Simulation summary

Within RPBE-D3//r²SCAN+rVV10, OH on alpha-cristobalite SiO$_2$(101) bearing 4.9 surface NH$_2$ groups per nm² (coverage 0.61 per nm², reacted: its O on 1 Si, H2N came loose from the slab, and in the surface 1 Si-N bond opened) (remark: not checked against measurements; the surface is metastable, as it has a lower form; other products may be lower) is found to have an adsorption energy with surface reaction, referenced to the gas-phase molecule (exothermic negative) of -1.20 eV. BCl3 adsorbed on hydroxylated tetragonal SrTiO3(001), SrO-ended, with 3.3 OH that bridge two Sr and 3.3 lattice OH per nm² (coverage 0.83 per nm², reacted: split into BCl2 (on O and Sr) and Cl (on Sr), 1 B-Cl bond opened) was studied in HSE06-D3//r²SCAN+rVV10 (remark: not checked against measurements; the real surface's reconstruction is left out; the surface is metastable, as it has a lower form; other products may be lower), where its adsorption energy with surface reaction, referenced to the gas-phase molecule (exothermic negative) equals -3.61 eV.